Calculated properties

ZnFe3 (#225) by r2SCAN meta-GGA → volume 12.2 Å³ per atom